Computed values

- underdense amorphous InGaZnO$_{4}$ of density 5.53 g/cm³, O atom (neighbours Zn at 1.96 Å (which has 4 O), In at 2.08 Å (4 O), In at 2.13 Å (5 O), In at 2.46 Å (5 O); 2.51 Å from the defect) at an O vacancy (charge +2; the missing O was bonded to 1 In, 1 Ga and 1 Zn; nearest metals Ga at 2.0 Å, Zn at 2.1 Å, In at 2.3 Å, Ga at 2.6 Å and Ga at 3.3 Å): LAK with a full core hole on r2SCAN geometries (remark: such values missed their lab check; a learned potential made the glass; includes a lasting rearrangement of the glass) ΔE$_{onset}$ (O K-edge XAS, relative to the same atom without the defect) -0.55 eV, shift in the center of gravity of the O K-edge absorption relative to the same atom without the defect -0.35 eV